{"formula": "cobalt monoaluminide", "sg": "Pm-3m, #221", "case": "cleavage along the (110) plane, both surfaces Co–Al terminated, initial interplanar distance 1.99 Å at the cleavage plane", "xc": "r2SCAN", "remark": "alternating moments, which are left out, would lower it", "unrelaxed separation energy at an opening displacement of 0.15 Å [J/m^2]": 0.170, "unrelaxed separation energy at an opening displacement of 0.3 Å [J/m^2]": 0.584, "unrelaxed separation energy at an opening displacement of 0.45 Å [J/m^2]": 1.117, "unrelaxed separation energy at an opening displacement of 0.53 Å [J/m^2]": 1.420, "unrelaxed separation energy at an opening displacement of 0.6 Å [J/m^2]": 1.686, "unrelaxed separation energy at an opening displacement of 0.8 Å [J/m^2]": 2.407}